Calculated properties

| compound | symmetry | system | functional | volume [Å³/atom] |
|---|---|---|---|---|
| trigonal Zn₃STe₂ | P3m1 | - | GAM | 27.8 |
| orthorhombic BaSrNi₂Zn₂Ge₄ | C222 | at 4 GPa | r²SCAN | 18.5 |
| Ni2F5 | C2/c | - | PET-OMat-S (machine-learned potential) | 11.4 |
| orthorhombic BaFeN₃ | Pmc2₁ | - | PET-OMat-S (machine-learned potential) | 17.9 |
| monoclinic SnSi₄O₉ | C2 | at 6 GPa | r²SCAN | 10.7 |
| orthorhombic MoCu | Pmma | - | vdW-DF3-opt1 | 13.4 |
| triclinic Cd₂SnPbPAs₃ | P1 | ε_biax = +2% in the (001) plane | GGA-PBEsol | 28.4 |
| Ag7Ni2 | I4/mmm | started as Immm | EAM (force field) | 15.9 |